When orthorhombic Mg₂Cd₃Se₂Te₃ (No. 44) is calculated with r2SCAN+D4, the hole conductivity effective mass (directional harmonic mean) is 0.366 m₀.

We ran r2SCAN+rVV10 on monoclinic CaPbHfZrO₆ (No. 8) and found that its mean atomic volume is 13 A^3/atom.

When tetragonal ZrCuAl₅ (No. 123) is calculated with r2SCAN-L, the formation energy is -0.3 eV/atom.

When tetragonal ZrNbMo₂Ge₂ (No. 99) is calculated with HSE06 hybrid DFT, the formation energy is -0.5 eV/atom.

When tetragonal KGaO₂ (No. 122) is calculated with r2SCAN meta-GGA, the theoretical smallest valence-to-conduction band gap at the same k-point is 3.743 eV.

We ran r2SCAN meta-GGA on SrRhCoP2 (I-4m2) and found that its formation energy is -0.9 eV/atom.

We ran optB88-vdW on tetragonal RbAg₂CuS₂ (No. 139) (remark: without LO-TO splitting) and found that its highest phonon wavenumber at q = 0 (without LO–TO splitting) is 409 1/cm.

We ran rev-vdW-DF2 on orthorhombic LaYS₃ (No. 63) and found that its mean atomic volume is 24 A^3/atom.

When tetragonal Ba₃MgAg₂ (No. 123) is calculated with HSE06 hybrid DFT, the lowest Γ-point phonon frequency excluding acoustic modes (imaginary reported as negative) is 36.70 1/cm.

When trigonal BaMg₂P₂O₈ (No. 147) is calculated with HSE06 hybrid DFT, the formation energy is -2.9 eV/atom.

We ran r2SCAN meta-GGA on orthorhombic HgZnCd₂Te₄ (No. 25) and found that its hole conductivity effective mass (directional harmonic mean) is 0.166 m₀, its maximum zone-centre phonon frequency ω_max of the modelled cell is 169.7 1/cm and its mixing energy relative to HgZn₃Te₄ and HgCd₃Te₄ in the Pmm2 structure is 5.424 meV per atom.

When tetragonal LaPtGe₂Si (No. 107) (on the lattice of LaNiGe2Si) is calculated with DFT (PBEsol), the density of states N(E) averaged over approximately E_F ± 0.2 eV is 0.273 states/eV per atom, the direction-averaged ω_p is 4.691 eV, the ω_p (basal plane) is 5.370 eV, the ħω_p,c is 2.892 eV, the mean ρ_0 × λ over crystal directions is 17.63 10⁻¹⁶ Ω m² and the ab-plane ρ × λ is 13.91 10⁻¹⁶ Ω m².